Computed values

GeBi3SbSe7 in P3m1, trigonal by DFT (PBE) (remark: doubtful: the gap is so narrow that the bands may be inverted) -> hole mass (harmonic mean over directions) 0.152 m_e
WMoS2Se2 in P3m1, +1.5% biaxial strain in the (0001) plane, other dimensions held by PBE+D3(BJ) -> hole mass (harmonic mean over directions) 0.749 m_e, energy relative to the unstrained cell 6.192 meV/atom, mean in-plane stress, positive in tension 3.702 GPa
calcium tin lead chloride (CaSnPbCl6) in P312, trigonal by DFT (PBEsol) -> hole mass (harmonic mean over directions) 0.847 m_e
ordered Ge1.5Si1.5N4 in R3, rhombohedral, uniaxial [0001] strain of -3.6% by PBE+D3 (remark: doubtful) -> hole mass (harmonic mean over directions) 1.279 m_e
ordered HfSnSe0.5S3.5 in P1, triclinic, (001) biaxial strain, ε = +1% by DFT (PBEsol) (remark: doubtful: the gap is so narrow that the bands may be inverted) -> hole mass (harmonic mean over directions) 0.641 m_e
Ga2AlPAs2 in Imm2, orthorhombic, (001) biaxial strain, ε = -0.5% by RPBE -> hole mass (harmonic mean over directions) 0.161 m_e, energy relative to the unstrained cell 0.415 meV/atom, mean in-plane stress, positive in tension -0.558 GPa
scandium niobium oxide (ScNbO4) in Cmmm, orthorhombic, shear strain of +3.6% between the [100] and [001] directions by DFT (PBE) -> hole mass (harmonic mean over directions) 2.038 m_e
strontium lanthanum ruthenium oxide (Sr2LaRuO6) in R-3, rhombohedral by RPBE (remark: not the ground state) -> hole mass (harmonic mean over directions) 3.954 m_e, largest spin moment on one atom 1.946 μB
SrPbZrTiO6 in F-43m, cubic by DFT (PBE) (remark: doubtful) -> hole mass (harmonic mean over directions) 1.484 m_e
ordered BaZr0.5Ti0.5O3 in P4/mmm, tetragonal, P = 4 GPa by DFT (PBEsol) (remark: doubtful) -> hole mass (harmonic mean over directions) 1.157 m_e
YAlTaNbO8 in P2, monoclinic, uniaxial [010] strain of -1% by DFT (PBEsol) -> hole mass (harmonic mean over directions) 2.286 m_e, energy relative to the unstrained cell 0.478 meV/atom, uniaxial stress, positive in tension -1.351 GPa
CsCl-type CsBr in Pm-3m, cubic, P = 2 GPa by PBEsol+D3 -> hole mass (harmonic mean over directions) 0.871 m_e